When neutral Fe on the Co site in intermetallic Fe7Co (Im-3m) (supercell of 32 atoms) is calculated with LDA, the mean density of states in a window of roughly ±0.4 eV centred on EF is 0.979 states/eV per atom, the DOS spin polarization near EF is 19.12 %, the M_tot per cell is 70.18 Bohr magnetons and the maximum spin magnetic moment on a single atom is 2.349 Bohr magnetons. We ran PBEsol on an ordered Cd0.4Hg0.6Se0.2Te0.8(100) slab (Imm2) (6.8 Å thin film) and found that its calculated energy band gap is 0.97 eV.